Calculated properties

A top La atom (originally bonded to 9 F) carrying 1 OiPr (the surface has 1 F fewer) on LaF3(0001) (1.33 nm² cell) was studied in r2SCAN+rVV10, where its Bader charge of the La atom equals 2.38 e, its total Bader charge of the ligands equals -0.71 e, its outward displacement of the La atom equals 0.04 Å, its length of the La atom's shortest bond to the surface equals 2.43 Å and its number of the La atom's remaining bonds to the surface equals 8.